Calculations on TaMnIr6 (P4/mmm) with r2SCAN yield a density of 19.88 g/cm³, a lattice constant a of 5.480 Å, a lattice constant c of 3.865 Å and a mean distance from the Ir site to its 12 nearest neighbours of 2.738 Å.
Calculations on HfZr2In (P4/mmm) with PET-OMat-S (machine-learned potential) yield a volume of 22.2 Å³/atom.
Calculations on Ti4Ru2NiAl9 (P4mm, no. 99) (ε_[001] = +2%, uniaxial) with LDA yield a density of states within about 0.4 eV of the Fermi level of 0.708 states/eV per atom.
Calculations on Zn3HgCd6S2Te8 (P1) with r2SCAN yield an energy of formation of -0.55 eV/atom.
With r2SCAN, we obtain for Y3RuGa3Ge2 (P-62m, no. 189) a volume of 19.7 Å³/atom.
With SevenNet-l3i5 (machine-learned potential), we obtain for Zr4C3 (R-3m) a bulk modulus of 171 GPa.
With SevenNet-0 (machine-learned potential), we obtain for CuNiO2 (C2/m, no. 12) a volume of 10.9 Å³/atom.
With PET-MAD-S 1.6 (machine-learned potential), we obtain for ordered Mg0.5Cd0.25Zn0.25O (P3m1, no. 156) ((0001) plane strained biaxially by +2.4%) an energy relative to the unstrained cell of 6.681 meV/atom and a mean in-plane stress, positive in tension of 3.157 GPa.
Calculations on ZnInGeN3 (Cc) with PBEsol yield a hole mass (harmonic mean over directions) of 0.300 m_e.
Calculations on Sc2MnRu3 (P-3m1, no. 164) with r2SCAN yield a net moment of 0.47 μB/atom.
Calculations on Cu5Ag5Sn2 (Pmmm, no. 47) with r2SCAN yield an energy of formation of 0.08 eV/atom.
Calculations on Ru4Zn3Sn (I4/mmm, no. 139) with LDA yield a lowest optical phonon at the zone centre (negative if imaginary) of 72.09 cm⁻¹.